* sulvanite (Cu$_{3}$VS$_{4}$): DFT-r2SCAN K$_{0}$ 47 GPa
* Ca4PI5 (space group C2/m): DFT-r2SCAN K$_{0}$ 20 GPa
* RbEr$_{2}$Cu$_{3}$Se$_{5}$ (space group Cmcm): r²SCAN+rVV10 K$_{0}$ 56 GPa
* half-Heusler TiNiSb: DFT-r2SCAN K$_{0}$ 132 GPa
* SrSi$_{7}$P$_{10}$ (space group P1): DFT-r2SCAN K$_{0}$ 58 GPa
* MoO(PO$_{4}$) (space group Cc): r²SCAN+U K$_{0}$ 65 GPa
* Li3Cu(CO3)(PO4) (space group P21/m): r²SCAN+U K$_{0}$ 81 GPa
* PdAs$_{2}$O$_{6}$ (space group P$\bar{3}$1m): DFT-r2SCAN K$_{0}$ 167 GPa
* In$_{4}$GeS$_{3}$ (space group I4/mmm): DFT-r2SCAN K$_{0}$ 67 GPa
* GdFeSi (space group P4/nmm): DFT-r2SCAN K$_{0}$ 84 GPa
* Ta$_{2}$WOs (space group Fm$\bar{3}$m): DFT-r2SCAN K$_{0}$ 287 GPa
* CoNiAs$_{4}$ (space group P2/m): DFT-r2SCAN K$_{0}$ 133 GPa
* MnAu$_{2}$ (space group I4/mmm): DFT-r2SCAN K$_{0}$ 130 GPa
* V$_{3}$Zn (space group Cmmm): DFT-PBEsol K$_{0}$ 174 GPa
* BaAgTeF (space group P4/nmm): r²SCAN+rVV10 K$_{0}$ 49 GPa
* CsMgFeF$_{6}$ (space group Imma): r²SCAN+U K$_{0}$ 58 GPa